HSE06 ΔSCF on r²SCAN+rVV10 geometries run on α-cristobalite SiO2(101) slab with single (Q3) silanols at a coverage of 4.9 nm⁻², N atom (in C6H18HfN3OZn; bonded to 2 C and Hf; one of 2 alike) of the adsorbed product of the step Zn-O-H* + Hf(NMe2)4 → Zn-O-Hf(NMe2)3* + HNMe2 (earlier: ZnMe2 binds at O-H and loses Me as CH4, then H2O replaces the grafted group's Me with OH, releasing CH4), coverage 0.61 per nm² (remark: its lab check passed, but had no case like this; the product may have lower forms) finished: N 1s XPS peak position on a binding-energy scale zeroed at the adsorbate-free surface's vacuum level and calibrated with one measured line = 403.71 eV
r²SCAN ΔSCF on r²SCAN+rVV10 geometries run on Si3N4(0001) (β phase, NH2: 6.0 nm⁻², NH: 6.0 nm⁻²), surface N atom (bonded to 2 Si, and to Al of the adsorbate; 1.4 Å below the adsorbate-free surface's top heavy atom) beside the adsorbed product of the step N-AlMe(OiPr)* + NH3 → N-Al(NH2)(OiPr)* + CH4 (earlier: AlMe2(OiPr) monomer binds at N-H and loses Me as CH4), coverage 0.67 per nm² (remark: its lab check passed, but had no case like this; the product may have lower forms) finished: N 1s XPS peak position on a binding-energy scale zeroed at the adsorbate-free surface's vacuum level and calibrated with one measured line = 399.95 eV, EB(N 1s) − EB(substrate N 1s) = -0.47 eV, N 1s CLS in the initial-state approximation, relative to the substrate peak = -0.55 eV, final-state (screening) contribution to the N 1s binding energy shift from the substrate line = 0.08 eV
RPBE ΔSCF on r²SCAN+rVV10 geometries run on bare Ru(0001), N atom (in C6H18N3Ti; bonded to 2 C and Ti) of the adsorbed product of the step Ti(NMe2)4 → Ti(NMe2)3* + NMe2*, coverage 0.99 per nm² (remark: its lab check passed, but had no case like this; the product may have lower forms; the hole is probably overscreened in this small cell) finished: binding energy of the N 1s photoemission line (zero at the Fermi level, calibrated using one measured line) = 397.79 eV